DFT results

Cu2O3Sr in Cmmm, #65 by r²SCAN+U → highest magnetic moment on any atom 0.59 μ_B, μ_0M_s 0.00 T, energy by which FM order is favored over the best competing order -167 meV per magnetic atom
AlPd6V in P4/mmm, #123 by DFT-r2SCAN → highest magnetic moment on any atom 1.59 μ_B, μ_0M_s 0.00 T, magnitude of the spin polarisation P at the Fermi energy 0.00 %, energy by which FM order is favored over the best competing order -30 meV per magnetic atom
MoSe4TiV in Cm, #8 by DFT-r2SCAN → highest magnetic moment on any atom 2.01 μ_B, μ_0M_s 0.00 T, energy by which FM order is favored over the best competing order -59 meV per magnetic atom
Cl4MnSr in P2/c, #13 by r²SCAN+U+rVV10 → highest magnetic moment on any atom 4.45 μ_B, μ_0M_s 0.00 T, energy by which FM order is favored over the best competing order -2 meV per magnetic atom
Co6GaMn5 in Cmmm, #65 by DFT-r2SCAN → highest magnetic moment on any atom 3.02 μ_B, μ_0M_s 1.70 T, magnitude of the spin polarisation P at the Fermi energy 84 %, energy by which FM order is favored over the best competing order 32 meV per magnetic atom
CoFe8 in R-3, #148 by DFT-r2SCAN → highest magnetic moment on any atom 2.82 μ_B, μ_0M_s 2.56 T, magnitude of the spin polarisation P at the Fermi energy 64 %, energy by which FM order is favored over the best competing order 279 meV per magnetic atom
AsNi7 in Fm-3m, #225 by DFT-r2SCAN → highest magnetic moment on any atom 0.82 μ_B, μ_0M_s 0.52 T, magnitude of the spin polarisation P at the Fermi energy 49 %, energy by which FM order is favored over the best competing order 28 meV per magnetic atom
HoCrO4 in I41/amd by r²SCAN+U (remark: 4f moments left out) → highest magnetic moment on any atom 0.80 μ_B, μ_0M_s 0.15 T, energy by which FM order is favored over the best competing order 5 meV per magnetic atom
NbO8V3 in Cmmm, #65 by r²SCAN+U → highest magnetic moment on any atom 1.42 μ_B, μ_0M_s 0.37 T, energy by which FM order is favored over the best competing order 4 meV per magnetic atom
O13Ti8 in R-3, #148 by DFT-HSE06 → highest magnetic moment on any atom 0.65 μ_B, μ_0M_s 0.28 T
BaMo2O6Sr in Fm-3m, #225 by DFT-r2SCAN → highest magnetic moment on any atom 0.80 μ_B, μ_0M_s 0.00 T, magnitude of the spin polarisation P at the Fermi energy 0.00 %, energy by which FM order is favored over the best competing order -111 meV per magnetic atom
Cu5Ni7 in Pmm2, #25 by DFT-r2SCAN (remark: the magnetic order is undecided) → highest magnetic moment on any atom 0.72 μ_B, μ_0M_s 0.00 T, magnitude of the spin polarisation P at the Fermi energy 0.00 %, energy by which FM order is favored over the best competing order -1 meV per magnetic atom
CrFO in Pmmn, #59 by r²SCAN+rVV10 → highest magnetic moment on any atom 2.43 μ_B, μ_0M_s 0.00 T, energy by which FM order is favored over the best competing order -1 meV per magnetic atom
MnRhZn6 in P4/mmm by DFT-r2SCAN → highest magnetic moment on any atom 3.56 μ_B, μ_0M_s 0.00 T, magnitude of the spin polarisation P at the Fermi energy 0.00 %, energy by which FM order is favored over the best competing order -29 meV per magnetic atom
Al4Fe3Mn2 in P-3m1, #164 by DFT-r2SCAN → highest magnetic moment on any atom 3.30 μ_B, μ_0M_s 1.34 T, magnitude of the spin polarisation P at the Fermi energy 30 %, energy by which FM order is favored over the best competing order 72 meV per magnetic atom
sodium perruthenate in I41/a, #88 by DFT-r2SCAN → highest magnetic moment on any atom 0.35 μ_B, μ_0M_s 0.00 T